compound & symmetry & system & method & remark & result \\
\hline
Ga$_6$PAs$_2$Sb$_3$ & No. 156 & neutral antisite Sb on the P sublattice, cell size N$_{atoms}$ = 48 & PBEsol & - & calculated gap between the highest occupied and lowest unoccupied levels 0.000 eV \\
AgSrO$_2$ & No. 12 & Pt atom occupying an Ag lattice site (10-fold site), 1/6 substitution & DD-RSH-CAM & - & calculated gap between the highest occupied and lowest unoccupied levels 1.190 eV; net magnetic moment of the simulation cell (spin only) 1 Bohr magnetons; maximum atom-resolved spin moment 0.574 Bohr magnetons \\
HfZrSnSe6 & - & sheet & HISS & - & calculated gap between the highest occupied and lowest unoccupied levels 1.137 eV \\
SnGeSi$_{14}$ & No. 160 & neutral Si monovacancy (site 7 of 14), cell size N$_{atoms}$ = 48 & r2SCAN & - & calculated gap between the highest occupied and lowest unoccupied levels 0.000 eV \\
TaTe$_4$ & No. 15 & Mg atom occupying a Ta lattice site, 1/6 substitution & r2SCAN & - & calculated gap between the highest occupied and lowest unoccupied levels 0.000 eV \\
NiInO$_3$ & No. 161 & Sn atom occupying a Ni lattice site, 1/8 substitution & vdW-DF2 & - & calculated gap between the highest occupied and lowest unoccupied levels 0.034 eV \\
Fe$_2$SrOSe$_2$ & No. 59 & Na atom occupying a Sr lattice site, 1/4 substitution & r2SCAN & not the ground state & calculated gap between the highest occupied and lowest unoccupied levels 0.000 eV \\
Pb$_6$SSe$_3$Te$_2$ & No. 25 & Bi atom occupying a Pb lattice site (site 1 of 6), 1/24 substitution & PBEsol & - & calculated gap between the highest occupied and lowest unoccupied levels 0.000 eV \\